NbNI, ultrathin sheet; PBE+D3(BJ); unit-cell edge length a 3.353 Å; avg. NN distance rNN 2.351 Å; geometric thickness (center to center of the outermost atoms) 8.221 Å
BiSbSe2Te, ultrathin sheet, bilayer, 180° twist, Se on top of Te; PBE+D3(BJ); electron affinity (EA) 4.67 eV